r2SCAN+rVV10//rev-vdW-DF2 predicts that the reaction MoCp2* → Mo(cyclo[CCHCHCHCH])(Cp)* + H* on Mo(110) (remark: the same calculation in rev-vdW-DF2 missed its lab check) has an intrinsic activation energy of the surface step, from the adsorbed reactant of 0.86 eV.
rev-vdW-DF2//r2SCAN+rVV10 predicts that H2S/a-Si3N4 (4.3 F nm⁻², 4.3 NH nm⁻²) (molecular adsorbate, areal density 0.86 nm⁻²) (remark: not checked against measurements; one small patch, and a learned potential made the glass; the surface is metastable, as it has a lower form) has an adsorption energy, defined as E(adsorbate/surface) − E(surface) − E(free adsorbate) of -0.40 eV.
DFT-HSE06 gives P on O's site in InGaZnO4 (space group P2/m) (with its cations ordered, on the O site with 3 In + 1 Zn neighbours at a mean 2.12 Å, net spin 1 μB at charge +6 and 0 μB at charge +5) (remark: it has rearranged away from the named sites; one charge is never the lowest (negative U); an unsure charge correction) a ΔQ in the one-dimensional configuration coordinate diagram (+6/+5) of 4.36 amu^½ Å and a largest atomic displacement between the +6 and +5 charge states of 0.40 Å.
PBEsol on HSE06 geometries predicts that the H_i-F_O associate in monoclinic hafnium(IV) oxide (charge +1, spin 1/2, on the O site with 3 Hf at a mean 2.08 Å, about C1 symmetry, nucleus: Hf with 7 O at 2.05 to 2.27 Å, 5.66 Å from the atom with the most spin) (remark: hardly checked against measurements for such a metal; this charge is never the stable one; the orbital term is left out, and may be large; the isotropic part lacks core polarization) has a ¹⁷⁷Hf isotropic hyperfine parameter a_iso of 16.8 MHz and a dipolar ¹⁷⁷Hf hyperfine coupling constant T (A∥ = a_iso + 2T) of -0.49 MHz.
DFT-PBEsol gives the band of the bend of OH bonded to Si (mixed with the bend of CH bonded to two C and Ru; 2 modes per cell) at the reacting site after the step O-H* + Ru(EtCp)(dmpd) → O-Ru(EtCp)* + Hdmpd (dmpd = 2,4-dimethylpentadienyl) on α-cristobalite SiO2(101) with a single-silanol density of 4.9 nm⁻² (cell area 1.6 nm²) (remark: such values missed their lab check in r2SCAN+rVV10; the product may have lower forms) a harmonic band position averaged over modes with intensities as weights of 1045 1/cm.
scalar-relativistic Hartree-Fock gives a two-atom system of uncharged Y and Lu in free space (lowest electronic state obtained, classical binary collision, repulsive part of the potential only, energy in the centre-of-mass frame) (remark: not checked against measurements) a MTCS at 100 eV of 5.14 Å², a MTCS at 300 eV of 3.24 Å², a MTCS at 1000 eV of 1.82 Å² and a MTCS at 3000 eV of 1.01 Å².
transition-state theory on rev-vdW-DF2//r2SCAN+rVV10 gives the reaction [C4H10N]* + MoCl5 → Cl* + [C4H10N]MoCl4 at a full inhibitor layer of butylamine (bound by BuNH2 → C4H10N* + ½ H2; 6.1 per nm²) on bare tungsten(110) (10 Pa gas pressure, 1.48 nm² cell) (remark: not checked against measurements; each molecule is taken to wait as the bound ion; from a constrained structure, not a true saddle; other bonds change too; the adsorbed precursor is ionized, so this holds only at about one per cell; the top may be a constrained point on the way into the layer; with estimated vibrations) a log10 of the net turnover frequency in s⁻¹ at 250 °C, neglecting competing reactions of -8.9, a log10 of the net turnover frequency in s⁻¹ at 400 °C, neglecting competing reactions of -7.1 and a log10 of the net turnover frequency in s⁻¹ at 550 °C, neglecting competing reactions of -6.0.
transition-state theory on r2SCAN+rVV10 predicts that (cyclopentadienyl)tris(dimethylamido)hafnium adsorbed on a full inhibitor layer of butanoic acid (bound by nPrCOOH → C4H7O2* + ½ H2; 6.3 per nm²), less one molecule per cell, on bare ruthenium(0001) (10 Pa gas pressure, 1.57 nm² cell) (remark: not checked against measurements; with estimated vibrations) has a log10 θ_eq of the intact molecule at 250 °C, neglecting reactions of -9.7.